{"formula": "amorphous SiO2 with a surface OH density of 4.1 nm⁻²", "case": "reaction O-H* + O-Ge(OH)3* → (O)2Ge(OH)2* + H2O (condensation; following O-H* + GeCl4 → O-GeCl3* + HCl and then O-GeCl3* + H2O → O-GeCl2(OH)* + HCl and then O-GeCl2(OH)* + H2O → O-GeCl(OH)2* + HCl and then O-GeCl(OH)2* + H2O → O-Ge(OH)3* + HCl; the grafted Ge is bonded to one O of the surface), cell area 1.45 nm²", "xc": "r2SCAN+rVV10", "remark": "one patch of a glass that a learned potential made", "ΔE_ZPE for the activation barrier [eV]": -0.05, "zero-point vibrational energy correction to the reaction energy with the products separated [eV]": -0.08}